First-principles data

PBEsol predicts that a neutral C vacancy (next to 3 Si and 1 Ti) in C2SiTi (P3m1) (supercell size: 36 atoms) has a mean outward shift of the defect site's first shell of neighbours of -0.055 Å and a largest shift of a host atom of 0.390 Å.